Calculated properties

scalar-relativistic ωB97M-V run on single gas-phase pair of neutral B and O atoms, lowest-energy electronic solution found, vs. two non-interacting atoms (remark: not checked against measurements) finished: interaction energy (0.6 Å apart) = 67.30 eV, interaction energy (0.7 Å apart) = 30.58 eV, interaction energy (0.8 Å apart) = 10.36 eV, interaction energy (0.9 Å apart) = -0.337 eV, interaction energy (1 Å apart) = -5.625 eV
transition-state theory on HSE06-D3(BJ)//r2SCAN+rVV10 run on clean Si(001)-2×1, reaction SiH3CH3(g) → SiH2CH3* + H* (dissociative adsorption; SiH2CH3 goes to the Ge atom and H to the Si atom) at neighbouring atoms of two dimers in one row (bare Si and bare Ge), 2.36 nm² cell (remark: r2SCAN+rVV10 missed its lab check on barriers; a state with two lone dangling bonds may have a lower, spin-polarized form) finished: log10 of the rate of crossing the barrier in s⁻¹ (from the gas at 1 Torr, per free site, 400 °C) = 1.9, log10 of the rate of crossing the barrier in s⁻¹ (from the gas at 1 Torr, per free site, 600 °C) = 2.0, log10 of the rate of crossing the barrier in s⁻¹ (from the gas at 1 Torr, per free site, 800 °C) = 2.0, log10 of the rate of crossing the barrier in s⁻¹ (from the gas at 1 Torr, per free site, 1000 °C) = 2.1, log10 of the rate constant of crossing the barrier in s⁻¹ (from the adsorbed state, 400 °C) = 7.7, log10 of the rate constant of crossing the barrier in s⁻¹ (from the adsorbed state, 600 °C) = 8.7
PBE0-D3(BJ)//ωB97X-D3(BJ) run on electron-induced loss of a singly charged iodine cation from gas-phase FeI(CO)2 leaving neutral Fe(CO)2 and 2 free electrons (remark: not checked against measurements; the double hybrid and the other functionals disagree; includes a large, rough spin-orbit shift) finished: thermochemical threshold energy at 0 K = 13.45 eV
HSE06 on r2SCAN+rVV10 geometries run on Hf0.5Zr0.5O2 in the polar orthorhombic Pca2_1 structure with Y replacing 3.12% and Sc replacing 3.12% of the cations, charge-balanced by vacancies on 1.56% of the O sites, 0 GPa, one Hf15Zr15YScO63 quasirandom supercell, lowest of the unconstrained ferroelectric switching paths found, 32 formula units (remark: not checked against measurements) finished: switching barrier = 41.1 meV per formula unit